First-principles data

S/Ru(10-10) with 2.2 S atoms nm⁻² adsorbed on the originally clean surface, reaction H2S(g) → S(surface) + H2(g), 0.92 nm² cell | RPBE//r²SCAN+rVV10 (remark: r2SCAN+rVV10 missed its lab check; r2SCAN+rVV10's magnetism here may be an artefact) | average ΔE of reaction over the coverage range from zero to the present coverage: -2.24 eV
initially bare Cu(111), then modified (added I: 6.1 per nm²), recoil ejection of I from the surface, kick along the outward normal to the I atom, which has 3 I-Cu bonds to the surface and is outermost, 0.66 nm² cell at 0 K, one trajectory after a recoil of 3.1 eV | r²SCAN molecular dynamics (remark: may be off, as the trajectory didn't conserve energy well) | normal kinetic energy of the I atom at 24.77 fs: 2.59 eV | normal kinetic energy of the I atom at 53.92 fs: 1.84 eV | normal kinetic energy of the I atom at 88.52 fs: 1.22 eV | normal kinetic energy of the I atom at 124.4 fs: 0.82 eV | normal kinetic energy of the I atom at 178.2 fs: 0.51 eV | normal kinetic energy of the I atom at 237.99 fs: 0.35 eV
cyclo[C(CHC)CHCHCHCH](a) → cyclo[C(CHC)CCHCHCH](a) + H(a) step on a Ni2Al3(10-11) slab with Al termination | harmonic transition-state theory on RPBE//rev-vdW-DF2 | log₁₀ of the forward rate constant kf (s⁻¹) at 200 °C: 0.7 | log₁₀ of the forward rate constant kf (s⁻¹) at 300 °C: 3.0 | log₁₀ of the forward rate constant kf (s⁻¹) at 400 °C: 4.5 | 300 °C reverse rate constant per site at unit coverages, log10(k/s⁻¹): 3.3
IrCl adsorbed on Al/Ir-terminated IrAl(110) precovered with 4.9 I per nm², 1.02 nm² cell | RPBE//rev-vdW-DF2 (remark: the same calculation in rev-vdW-DF2 missed its lab check on clean surfaces) | formation energy with Ir(s), HCl(g) and H2(g) as reference states: 0.59 eV | change in adsorption energy relative to the clean surface (positive = weaker binding): 0.38 eV
tetragonal barium titanate, point defect Sr_{Ti} | r²SCAN (remark: the perfect host is probably unstable at 0 K) | d_min(Sr–O), q = 0: 2.26 Å | off-center distance of the Sr dopant, charge state 0: 0.29 Å | d_min(Sr–O), q = -2: 2.25 Å | off-center distance of the Sr dopant, charge state -2: 0.07 Å
wurtzite ZnO (space group P63mc), In on Zn's site next to Li on Zn's site, charge 0, atom: In with 4 O at 2.02 to 2.10 Å, part of the defect | PBEsol ΔSCF on r²SCAN geometries (remark: such values missed their lab check, which had only other elements) | In 3d binding energy minus that of indium substituting for zinc in charge state +1: -0.49 eV
bare tetragonal SrTiO3(001), TiO2-ended, ordered monolayer of the amine C6H7N (R-NH2 → RNH2*, R = phenyl), 4.95 molecules per nm², 3 per cell | optB88-vdW on rev-vdW-DF2 geometries (remark: not checked against measurements; not every molecule is bonded to the surface) | energy change per molecule on reaction of the gas with the uncoated surface (negative if energy is released): -1.35 eV
excess boron atom in a-WSi2, in one cell, at the highest saddle of the easiest endless path, with nearby atoms Si 2.07, Si 2.10, Si 2.11, Si 2.16, W 2.18 Å away, without zero-point energy | r²SCAN (remark: not checked against measurements; a site's energy may be too low, if the glass itself settled; for H in metallic glasses such barriers are mostly above the measured ones; a learned potential made the glass) | Ea for diffusion: 1.95 eV